DFT results

rev-vdW-DF2 run on Co(0001) with adsorbed CHCCHO (remark: this method missed its lab check) finished: adsorption energy (negative if bound) = -3.42 eV, formation energy (against CH4(g), H2O(g) and H2(g)) = 3.51 eV
ωB97M-V//r2SCAN+rVV10 run on BMe3 adsorbed on bare α-Al2O3(0001), coverage 0.73 × 10¹⁴ cm⁻², molecular state (remark: not checked against measurements) finished: adsorption energy (negative if bound) = -0.94 eV
RPBE//rev-vdW-DF2 run on SiClF3 on the Si-terminated IrSi(011) surface (axes b < a < c) (remark: the same calculation in rev-vdW-DF2 missed its lab check) finished: adsorption energy (negative if bound) = 0.16 eV, formation energy (against HF(g), SiH4(g), HCl(g) and H2(g)) = -4.00 eV
rev-vdW-DF2//r2SCAN+rVV10 run on 1,2,4-triazole adsorbed on amorphous SiO2 with 4.1 OH per nm², coverage 0.69 per nm², intact (remark: the same calculation in r2SCAN+rVV10 missed its lab check; distant slab atoms move, so it may depend on the cell's size; one small patch, and a learned potential made the glass; the surface is metastable, as it has a lower form) finished: adsorption energy (negative if bound) = -1.17 eV
r2SCAN+rVV10 run on adsorption system of MoOCl4 on hydroxylated ZrO2(-111) (monoclinic phase), 4.5 bridging OH nm^-2, coverage 0.75 × 10¹⁴ cm⁻², molecular state (remark: not checked against measurements; a bond of the surface opens) finished: adsorption energy (negative if bound) = -2.44 eV
r2SCAN+rVV10 run on SF6 on an initially clean (10-10) surface of AlN, coverage 1.08 × 10¹⁴ cm⁻², molecular state (remark: not checked against measurements; at best metastable, as a reacted form is lower in r2SCAN+rVV10) finished: adsorption energy (negative if bound) = -0.42 eV
rev-vdW-DF2 run on CH4 adsorption on Ru/Si-terminated CsCl-type RuSi(110) (remark: this method missed its lab check) finished: adsorption energy (negative if bound) = -0.13 eV
RPBE-D3//r2SCAN+rVV10 run on Si2Cl6/fluorinated m-HfO2(-111) (18.3 F nm⁻²), coverage 0.76 × 10¹⁴ cm⁻², molecular state (remark: not checked against measurements; the surface is metastable, as it has a lower form) finished: adsorption energy (negative if bound) = -0.46 eV
RPBE-D3//r2SCAN+rVV10 run on AlMe3 adsorbed on bare tetragonal SrTiO3(001), SrO-ended, coverage 0.83 × 10¹⁴ cm⁻², molecular state (remark: not checked against measurements; the real surface's reconstruction is left out; counts from the monomer, though the vapour can be largely dimers) finished: adsorption energy (negative if bound) = -2.92 eV
RPBE-D3//r2SCAN+rVV10 run on HfCl4 adsorbed on a clean 4H-SiC (11-20) slab, coverage 0.93 × 10¹⁴ cm⁻², molecular state (remark: the same calculation in r2SCAN+rVV10 missed its lab check) finished: adsorption energy (negative if bound) = -2.68 eV
rev-vdW-DF2//r2SCAN+rVV10 run on SiMe4 adsorbed on bare Si0.5Ge0.5(100), with buckled dimers (p(2×2)), coverage 0.82 × 10¹⁴ cm⁻², molecular state (remark: the same calculation in r2SCAN+rVV10 missed its lab check; one random arrangement of the alloy) finished: adsorption energy (negative if bound) = -0.45 eV
rev-vdW-DF2 run on MeNH2 adsorbed on Ru(0001), with a quarter layer of O in hcp hollows (2×2), coverage 0.99 × 10¹⁴ cm⁻², molecular state (remark: not checked against measurements) finished: adsorption energy (negative if bound) = -1.62 eV
optB88-vdW//rev-vdW-DF2 run on BH3/Rh(111) with 1.3 acac nm⁻² preadsorbed, 1.57 nm² cell, acac: acetylacetonate (remark: the same calculation in rev-vdW-DF2 missed its lab check on clean surfaces) finished: adsorption energy (negative if bound) = -2.45 eV
r2SCAN+rVV10 run on atomic Cl adsorbed on bare Mo(110), coverage 0.89 per nm² (remark: this method missed its lab check) finished: adsorption energy (negative if bound) = -4.57 eV, adsorption energy (against half a free Cl2 molecule) = -3.26 eV
rev-vdW-DF2 run on N2 on TiN(111) covered by a full layer of O at the positions the next N atoms would take, coverage 1.08 × 10¹⁴ cm⁻², molecular state (remark: not checked against measurements; an idealized termination) finished: adsorption energy (negative if bound) = -0.10 eV
rev-vdW-DF2 run on SiH3(NiPr2) adsorbed on bare W(110), coverage 0.88 per nm², intact (remark: the same calculation in r2SCAN+rVV10 missed its lab check; partly dissociated, with a bond stretched by over 18%; at best metastable, as a reacted form is lower in r2SCAN+rVV10) finished: adsorption energy (negative if bound) = -3.20 eV
r2SCAN+rVV10 run on ZrCl4 adsorbed on fluorinated rutile SnO2(110) with 4.7 terminal and 4.7 bridging F per nm², coverage 0.78 × 10¹⁴ cm⁻², molecular state (remark: not checked against measurements; partly dissociated, with a bond stretched by over 18%; depends on the slab's thickness; a bond of the surface opens) finished: adsorption energy (negative if bound) = -1.43 eV
vdW-DF2 run on PMe3 adsorbed on bare Cu(111), coverage 1.14 × 10¹⁴ cm⁻², molecular state (remark: the same calculation in r2SCAN+rVV10 missed its lab check) finished: adsorption energy (negative if bound) = -0.99 eV
RPBE-D3//r2SCAN+rVV10 run on atomic O adsorbed on fluorinated bixbyite Y2O3(111), with 9.3 F per nm², coverage 0.52 per nm² (remark: not checked against measurements; one of several forms of this termination) finished: adsorption energy (negative if bound) = -2.23 eV, adsorption energy (against half a free O2 molecule) = 0.67 eV
rev-vdW-DF2 run on SiClF3 adsorbed on Si-terminated ZrSi2(021) (axes c < a < b) (remark: this method missed its lab check) finished: adsorption energy (negative if bound) = -0.25 eV, formation energy (against HF(g), SiH4(g), HCl(g) and H2(g)) = -4.88 eV
RPBE//rev-vdW-DF2 run on CH3F adsorbed on the Si-terminated (10-11) surface of hexagonal MoSi2 (remark: the same calculation in rev-vdW-DF2 missed its lab check) finished: adsorption energy (negative if bound) = 0.08 eV, formation energy (against CH4(g), HF(g) and H2(g)) = 1.28 eV
rev-vdW-DF2//r2SCAN+rVV10 run on SiMe3(OMe) adsorbed on bare Cu2O(111), coverage 0.81 per nm², intact (remark: not checked against measurements) finished: adsorption energy (negative if bound) = -1.01 eV
RPBE//rev-vdW-DF2 run on SiHBr3/TaSi2(10-12) (Si-terminated) (remark: the same calculation in rev-vdW-DF2 missed its lab check) finished: adsorption energy (negative if bound) = 0.27 eV, formation energy (against HBr(g), SiH4(g) and H2(g)) = -1.79 eV
rev-vdW-DF2//r2SCAN+rVV10 run on F2 adsorbed on an isolated graphene sheet, coverage 0.77 × 10¹⁴ cm⁻², molecular state (remark: not checked against measurements; at best metastable, as a reacted form is lower in r2SCAN+rVV10) finished: adsorption energy (negative if bound) = -0.43 eV